First-principles data

NiRh<sub>5</sub>Al<sub>6</sub> (space group Immm, No. 71) was studied in r²SCAN, where its net magnetization equals 0.04 μ_B/atom.
TiV<sub>5</sub>Au<sub>2</sub> (space group P-4m2, No. 115) was studied in r²SCAN, where its DOS at the Fermi level equals 0.91 per eV per atom.